Computed values

## Si(001)-(2×1) with SB steps having rebonded edges and H passivation away from the reaction site, reaction AsH2C(CH3)3(g) → AsHC(CH3)3* + H* (dissociative adsorption) at the two atoms of the upper terrace's last dimer (bare Si and bare Si), lateral cell area of 4.73 nm²
rev-vdW-DF2//r²SCAN+rVV10 results
remark: not checked against measurements
adsorption energy before reaction (negative if bound): -1.08 eV
E(product) − E(separated reactants): -2.39 eV

## OH-terminated α-cristobalite SiO2(101), 4.9 single SiOH/nm², reaction O-SiH(NMe2)2* + H2O2 → O-Si(NMe2)2(OH)* + H2O (oxidant's insertion; following O-H* + SiH(NMe2)3 → O-SiH(NMe2)2* + HNMe2; the grafted Si is bonded to one O of the surface), lateral cell area of 1.63 nm²
RPBE//r²SCAN+rVV10 results
remark: not checked against measurements
adsorption energy before reaction (negative if bound): -0.16 eV
net reaction energy including product desorption, from separated reactants to separated products: -4.28 eV
E(separated products, best site found) − E(separated reactants): -4.42 eV
pre-desorption reaction energy, from separated reactants to adsorbed products: -4.60 eV
ΔE_des of the gaseous product: 0.32 eV